At the r2SCAN+U+rVV10 level, FeSbO4 (Cmmm) shows a mean atomic volume of 11.0 Å^3/atom.

According to r2SCAN+rVV10, LaGa3O6 (C2/c) has a mean atomic volume of 12.2 Å^3/atom.

At the r2SCAN+rVV10 level, CuFeSeS (I212121) shows a mean atomic volume of 19.2 Å^3/atom.

At the r²SCAN level, CsInO2 (I-42d) shows a mean atomic volume of 21.0 Å^3/atom.